r²SCAN gives B replacing Zr (B_Zr) in monoclinic ZrO₂ (relaxed off-site B, interstitial–vacancy-like configuration, defect charge -1) a distance from B to O (the nearest O among the neighbors of B and of its starting site) of 1.37 Å, a stretching force constant between B and O (the nearest O among the neighbors of B and of its starting site) of 24.7 eV/Å², a distance from B to O (the 2nd nearest O among the neighbors of B and of its starting site) of 1.38 Å, a stretching force constant between B and O (the 2nd nearest O among the neighbors of B and of its starting site) of 21.8 eV/Å², a distance from B to O (the 3rd nearest O among the neighbors of B and of its starting site) of 1.40 Å and a stretching force constant between B and O (the 3rd nearest O among the neighbors of B and of its starting site) of 18.9 eV/Å².

r2SCAN+rVV10 gives CaF2(111) (1.52 nm² cell) a highest occupied level of the slab (relative to vacuum) of -8.50 eV and a lowest unoccupied level of the slab (relative to vacuum) of -0.96 eV.

ωB97M-V//ωB97X-D3(BJ) predicts that gaseous CH3NHCNCH3 (remark: not checked against measurements) has an adiabatic ionization energy of 5.65 eV.

HSE06 ΔSCF on r2SCAN+rVV10 geometries gives a C atom (in C2F3O2; bonded to 3 F and C) of reacted CF3COOH (split into C2F3O2 (on Al) and H (on O)) on clean α-Al₂O₃(0001) (coverage 0.73 × 10¹⁴ cm⁻²) (remark: not checked against measurements; other products may be lower; less sure, as electrons probably drifted into a level that the hole pulls down) a core-level C 1s binding-energy shift (relative to C bonded to 3 F and C in gaseous CF3COOH) of -1.01 eV.

RPBE//rev-vdW-DF2 predicts that the O-transfer step from adsorbed CCHCHC(O)CHC to the Rh(111) surface, CCHCHC(O)CHC* → CCHCHCCHC* + O* has an activation barrier from the adsorbed reactant of 0.82 eV.

HSE06 gives monoclinic (P21/c) ZrO2 with Si on 3.12% of the cation sites (stress-free, one quasi-random Zr31SiO64 cell) a mean static permittivity (at fixed strain) of 18.8, a lowest principal static permittivity (at fixed strain) of 16.0, a middle principal static permittivity (at fixed strain) of 19.2 and a highest principal static permittivity (at fixed strain) of 21.1.

RPBE//rev-vdW-DF2 gives the reaction Al(CH3CH(CH2)CH3)(Me-amd)* → Al(CH3CH(CH2)CH3)* + Me-amd* on Al-terminated θ-CuAl2(001) (Me-amd: N,N'-dimethylacetamidinate) (remark: this method puts whole depositions too far uphill) a reaction energy (each species adsorbed separately) of -0.44 eV.

ωB97M-V//ωB97X-D3(BJ) gives gas-phase ligand exchange between Rh(CH₂CHCH₂)(CO)₂ and AlH₃ to form RhH(CO)₂ and AlH₂(CH₂CHCH₂) (remark: not checked against measurements) a transition-state enthalpy at 298 K (relative to the separated reactants, singlet path, step 1 of 2) of -68.2 kJ/mol.

r2SCAN+rVV10 predicts that W2 cluster on W(110) (lowest-energy flat-lying configuration) has a shortest W-W distance within the cluster of 2.51 Å, a shortest distance to a surface W atom of 2.45 Å, a net Bader charge on the cluster of -0.33 e, a net Hirshfeld spin moment on the cluster of 0.0 μB and an adhesion energy against the free cluster frozen in this shape (positive if bound) of 11.14 eV.

HSE06 (partly with r2SCAN force constants) + T-matrix and Boltzmann transport predicts that In replacing C (In_C) in 4H-SiC (P6₃mc, no. 186) (polytype 4H, C h-site, defect charge +1, spin 2S = 2, no carrier-phonon scattering, N_def = 1×10²⁰ cm⁻³, orientational average) (remark: the same calculation in r2SCAN missed its lab check on dopants that give free carriers; the defect's scattering is probably a little low; leaves out scattering by the defect's spin or reorientation; from a small supercell, whose images affect the defect strongly) has a lattice thermal conductivity at 200 K of 177 W/(m K), a lattice thermal conductivity at 400 K of 102 W/(m K) and a lattice thermal conductivity at 600 K of 77.2 W/(m K).

PBEsol on r2SCAN+rVV10 geometries predicts that anatase TiO₂:Ga,Ta (4 Ga and 4 Ta at Ti sites, 8-formula-unit cell) (lowest-energy arrangement identified, zero stress, space group P2/c, ideal anatase cell setting with a ≤ b) (remark: not checked against measurements) has a mean Born effective charge of O along a of -2.44 e, a mean Born effective charge of O along b of -2.44 e and a mean Born effective charge of O along c of -2.35 e.

r2SCAN with a full core hole predicts that an O atom (neighbours Ga at 1.84 Å (which has 4 O), Ga at 1.86 Å (4 O), In at 2.18 Å (5 O)) in a-InGaZnO₄ (cooling rate 270 K/ps) (defect-free quenched configuration #4, spectral broadening 1 eV, measured ZnO peak used as the energy calibration standard) (remark: not checked against measurements; a learned potential made the glass) has a peak cross-section of the O K-edge absorption (1st of 2 peaks) of 0.99 Mb and a peak cross-section of the O K-edge absorption (2nd of 2 peaks) of 1.10 Mb.